Computed values

## gaseous Mn(CO), name: carbonylmanganese
ωB97X-D3(BJ) results
internuclear separation R(Mn–C): 4.597 Å